DFT results

We ran PBEsol on hexagonal Mn4AlC2As in P-6m2, #187 (NM calculation) and found that its near-Fermi-level density of states (DOS, window half-width ≈ 0.2 eV) is 1.087 states/eV per atom and its energy referenced to the solution from a ferromagnetic initial guess is 99.90 meV per Mn atom.
When PuGa2 in P6/mmm is calculated with PBEsol+SOC, the near-Fermi-level density of states (DOS, window half-width ≈ 0.2 eV) is 1.974 states/eV per atom, the largest atomic spin magnetic moment is 4.710 μB and the max. abs. orbital moment on a single atom is 2.294 μB.
When BaCo2Ge2 in I4/mmm is calculated with r2SCAN, the near-Fermi-level density of states (DOS, window half-width ≈ 0.2 eV) is 0.318 states/eV per atom.
When cubic Zn2Gd in Fd-3m, #227 (uniaxial strain ε = +2% along [110]) is calculated with PBEsol, the near-Fermi-level density of states (DOS, window half-width ≈ 0.2 eV) is 0.646 states/eV per atom, the largest atomic spin magnetic moment is 6.821 μB, the strain energy E_s is 2.437 meV atom⁻¹ and the uniaxial stress (tension positive) is 2.092 GPa.
We ran TASK on tetragonal SO2 in P42/mnm, #136 and found that its near-Fermi-level density of states (DOS, window half-width ≈ 0.2 eV) is 0.098 states/eV per atom.
When monoclinic AsSb5 in Cm, #8 (ε_biax = -1.6% in the (001) plane) is calculated with MS-B86bl, the near-Fermi-level density of states (DOS, window half-width ≈ 0.2 eV) is 0.110 states/eV per atom.
When monoclinic Fe2Au6Cu in C2/m, #12 is calculated with PBEsol, the near-Fermi-level density of states (DOS, window half-width ≈ 0.2 eV) is 0.835 states/eV per atom, the spin polarisation near the Fermi level is -66.63 % and the largest atomic spin magnetic moment is 3.063 μB.
When hexagonal Ti4AlC2Se in P-6m2, #187 is calculated with AM05, the near-Fermi-level density of states (DOS, window half-width ≈ 0.2 eV) is 0.267 states/eV per atom.
When monoclinic HfCrNb2C4 in C2/m, #12 (in the unit cell of TiCrNb2C4) is calculated with r2SCAN, the near-Fermi-level density of states (DOS, window half-width ≈ 0.2 eV) is 0.266 states/eV per atom, the spin polarisation near the Fermi level is -6.60 % and the largest atomic spin magnetic moment is 2.215 μB.
We ran PBEsol on Ba3GeAlSn2 in Imm2 (-4.5% uniaxial strain along [100], other dimensions held) and found that its near-Fermi-level density of states (DOS, window half-width ≈ 0.2 eV) is 0.521 states/eV per atom, its strain energy E_s is 16.31 meV atom⁻¹ and its uniaxial stress (tension positive) is -3.610 GPa.
We ran r²SCAN-L on tetragonal YbScRh2Te2 in P-4m2, #115 and found that its near-Fermi-level density of states (DOS, window half-width ≈ 0.2 eV) is 0.573 states/eV per atom.
We ran r2SCAN on trigonal Co2AuCu2In in P3m1, #156 (P = 8 GPa) and found that its near-Fermi-level density of states (DOS, window half-width ≈ 0.2 eV) is 0.665 states/eV per atom, its spin polarisation near the Fermi level is -55.93 % and its largest atomic spin magnetic moment is 1.456 μB.
We ran PBEsol on orthorhombic Sc4S3 in Cmmm, #65 and found that its near-Fermi-level density of states (DOS, window half-width ≈ 0.2 eV) is 0.461 states/eV per atom.
When tetragonal Rb2VBr5 in I4mm, #107 (uniaxial strain ε = -2.4% along [001]) is calculated with PBEsol (remark: doubtful: the average over energy may be far from the value at the Fermi level itself, and can even change the other way), the near-Fermi-level density of states (DOS, window half-width ≈ 0.2 eV) is 0.807 states/eV per atom.
We ran r2SCAN on Sn3Se4 in C2/m (-1% biaxial strain in the (001) plane) and found that its near-Fermi-level density of states (DOS, window half-width ≈ 0.2 eV) is 0.373 states/eV per atom, its strain energy E_s is 1.206 meV atom⁻¹ and its ⟨σ_∥⟩ (tension positive) is -0.671 GPa.
When tetragonal Au8In in I4/mmm, #139 is calculated with LDA (remark: doubtful), the near-Fermi-level density of states (DOS, window half-width ≈ 0.2 eV) is 0.337 states/eV per atom.
When orthorhombic ZrW3Si2 in Fmm2, #42 is calculated with SOGGA11, the near-Fermi-level density of states (DOS, window half-width ≈ 0.2 eV) is 0.774 states/eV per atom.
When cubic SrSnSe3 in Pm-3m, #221 is calculated with HSE06, the near-Fermi-level density of states (DOS, window half-width ≈ 0.2 eV) is 0.369 states/eV per atom.
When corundum-type Ti2O3 in R-3c is calculated with GFN1-xTB (tight binding), the near-Fermi-level density of states (DOS, window half-width ≈ 0.2 eV) is 1.879 states/eV per atom.
We ran r2SCAN on Au2CuGa in Fm-3m (on the lattice of Au2CuSn) and found that its near-Fermi-level density of states (DOS, window half-width ≈ 0.2 eV) is 0.326 states/eV per atom and its average Fermi velocity is 10.79 10⁵ m/s.
We ran r2SCAN on orthorhombic BaMg5Cd2 in Immm, #71 and found that its near-Fermi-level density of states (DOS, window half-width ≈ 0.2 eV) is 0.507 states/eV per atom.
When NbRe2S4Se2 in P3m1 is calculated with LAK, the near-Fermi-level density of states (DOS, window half-width ≈ 0.2 eV) is 0.668 states/eV per atom.
When NiAgPd2Sn2 in P3m1 is calculated with SCAN+rVV10, the near-Fermi-level density of states (DOS, window half-width ≈ 0.2 eV) is 0.309 states/eV per atom.
When cubic CaSiSe3 in Pm-3m, #221 is calculated with r²SCAN+D3(BJ)-ATM, the near-Fermi-level density of states (DOS, window half-width ≈ 0.2 eV) is 0.411 states/eV per atom.